{"compound": "Cs1 Nb4 O10", "space_group": "Cm, monoclinic", "method": "r2SCAN meta-GGA", "V/N [A^3/atom]": 18.0}
{"compound": "tungsten monosulfide", "space_group": "P6₃/m, hexagonal", "method": "r2SCAN+D4", "V/N [A^3/atom]": 20.9}
{"compound": "Mg3Rh6Ga2Bi", "space_group": "I4/mmm", "method": "r2SCAN meta-GGA", "V/N [A^3/atom]": 16.0}
{"compound": "Hf1 La2 N3", "space_group": "C2/m, monoclinic", "method": "r2SCAN meta-GGA", "V/N [A^3/atom]": 15.6}
{"compound": "Be1 Mn1", "space_group": "Pm-3m, cubic", "method": "r2SCAN meta-GGA", "V/N [A^3/atom]": 10.1}
{"compound": "N33 Sc7 Ta1 Ti22 W3", "space_group": "Cm, monoclinic", "method": "r2SCAN meta-GGA", "V/N [A^3/atom]": 9.9}
{"compound": "Bi2 O4 Zn1", "space_group": "Ccce, orthorhombic", "method": "r2SCAN+D4", "V/N [A^3/atom]": 15.8}
{"compound": "C5 Sc4 Ta2", "space_group": "C2/m, monoclinic", "method": "r2SCAN meta-GGA", "V/N [A^3/atom]": 13.3}
{"compound": "Ba3 In4 O9", "space_group": "R32, rhombohedral", "method": "r2SCAN meta-GGA", "V/N [A^3/atom]": 15.4}
{"compound": "Cu1 Ge1 P3 Si1", "space_group": "Cm, monoclinic", "method": "r2SCAN meta-GGA", "V/N [A^3/atom]": 18.5}
{"compound": "Cu1 In15 O40 Si7 W1", "space_group": "Pm, monoclinic", "method": "r2SCANh", "V/N [A^3/atom]": 14.3}
{"compound": "Hf3 N2 Sn2", "space_group": "P-3m1, trigonal", "method": "r2SCAN meta-GGA", "V/N [A^3/atom]": 17.5}
{"compound": "Be1 N4 Si2 Zn1", "space_group": "I-4, tetragonal", "method": "r2SCAN meta-GGA", "V/N [A^3/atom]": 9.3}
{"compound": "Ba2 Bi1 O6 Zn1", "space_group": "Fm-3m, cubic", "method": "r2SCAN meta-GGA", "V/N [A^3/atom]": 14.3}
{"compound": "SbAsTeSeS", "space_group": "P21/c", "method": "HSE06+D3", "V/N [A^3/atom]": 25.8}
{"compound": "Bi11 Gd1 Ge12 Te36", "space_group": "P3, trigonal", "method": "r2SCAN+rVV10", "V/N [A^3/atom]": 34.2}